Simulation summary

ordered NiGa0.25Al0.75 (space group P4/mmm) | r2SCAN | E_form -0.6 eV per atom
barium titanium selenide (Ba2TiSe4) (space group P2_1/m) | r2SCAN+rVV10 | elastic stiffness constant C44 16.8 GPa | elastic stiffness constant C55 22.3 GPa | elastic stiffness constant C66 9.9 GPa | elastic stiffness constant C15 -15.3 GPa | elastic stiffness constant C25 -1.4 GPa | elastic stiffness constant C35 4.8 GPa
KBe2GaF8 (space group C2/m) | HSE06 | theoretical smallest direct gap 8.70 eV | theoretical band gap with SOC 8.62 eV
intermetallic Mg2RhGa (space group P6_3/mmc) | r2SCAN | gallium electric field gradient (Vzz) 13.8 ×10²¹ V/m² | (Vxx − Vyy)/Vzz at the Ga site 0.00 | Ga quadrupolar coupling constant CQ (absolute value) 57.1 MHz | highest nuclear quadrupole resonance frequency of gallium 28.6 MHz
scandium copper silicide (ScCu2Si) (space group Cmcm) | r2SCAN | ρλ product along the least favorable axis 17.8 ×10⁻¹⁶ Ω m²
intermetallic CaZn2Ga2 (space group I4/mmm) | r2SCAN | B0 64 GPa
BiAsSe3 (space group P2_1/m) | r2SCAN+rVV10 | bismuth electric field gradient (Vzz) -10.2 ×10²¹ V/m² | (Vxx − Vyy)/Vzz at the Bi site 0.07 | Bi quadrupolar coupling constant CQ (absolute value) 104 MHz | highest nuclear quadrupole resonance frequency of bismuth 17.3 MHz | arsenic electric field gradient (Vzz) -9.92 ×10²¹ V/m² | (Vxx − Vyy)/Vzz at the As site 0.44
Sc4Cu3Ag (space group P4/mmm) | r2SCAN | real part of the dielectric function at 633 nm -3.2 | imaginary permittivity ε″ at 633 nm 7.1